hexagonal Na₃Li₂Co₃N₃ (P6̄2m, No. 189); r2SCAN; formation energy from the elements -0.2 eV atom⁻¹